Calculated properties

We ran r²SCAN+rVV10 on the reaction Si-O + CH3OH → Si-OCH3 + H-O of one molecule with one Si-O bond in porous organosilicate glass (SiCOH) with two methyl groups to three Si (modelled as Si27C18O45H54) (at one 1.62 Å bond picked as typical, with the attacked Si bonded to 3 O and 1 C, and the leaving O to 2 Si at an angle of 150° to the bond, with the molecule beside it, before it reacts) (remark: the glass is a bond-switching model) and found that its Bader charge on the attacked Si atom is 3.15 e, its QTAIM charge of the leaving O atom is -1.64 e, its Bader charge q of the O from the incoming molecule is -1.17 e and its Bader charge of the transferred hydrogen is 0.61 e.

When the reaction Si-H + CH3OH → Si-OCH3 + H2 of one molecule with one Si-H bond in hydrogenated amorphous silicon-carbon alloy (a-SiC:H) with 42 at.% H (model composition Si₄₀C₄₄H₆₀) (at one 1.49 Å bond picked as typical, with the attacked Si bonded to 1 H and 3 C, and the leaving H to 1 Si, in the product) is calculated with r²SCAN+rVV10 (remark: the glass is a bond-switching model), the Bader charge on the attacked Si atom is 2.92 e and the Bader charge q of the O from the incoming molecule is -1.40 e.

When the reaction Si-O + H2 → Si-H + H-O of one molecule with one Si-O bond in Zn₂SiO₄ in non-crystalline form (at one 1.61 Å bond picked as typical, with the attacked Si bonded to 4 O, and the leaving O to 1 Si and 2 Zn at angles of 118° and 148° to the bond, in the product) is calculated with r²SCAN+rVV10 (remark: a learned potential made the glass; reducing the cations instead may be far more favourable; the attacked bond doesn't fully break), the Bader charge on the attacked Si atom is 3.12 e, the QTAIM charge of the leaving O atom is -1.38 e, the net atomic charge of the molecule's attacking H from Bader analysis is -0.67 e and the Bader charge of the transferred hydrogen is 0.63 e.

We ran r²SCAN+rVV10 on the reaction Si-O + HBr → Si-Br + H-O of one molecule with one Si-O bond in borophosphosilicate glass with three B and two P to 14 Si (modelled as Si28B6P4O75) (at one 1.6 Å bond picked for a low product, with the attacked Si bonded to 4 O, and the leaving O to 1 B and 1 Si at an angle of 140° to the bond, at the transition state) (remark: the glass is a bond-switching model) and found that its Bader charge on the attacked Si atom is 3.14 e, its QTAIM charge of the leaving O atom is -1.51 e, its Bader charge q of the Br from the incoming molecule is -0.62 e and its Bader charge of the transferred hydrogen is 0.64 e.